First-principles data

Compound; Space group; Theory; Remark; Highest phonon wavenumber at q = 0 (without LO–TO splitting) [cm⁻¹]
UNiP2; P4/nmm, #129; PET-OMat-S (machine-learned potential); without LO-TO splitting; 354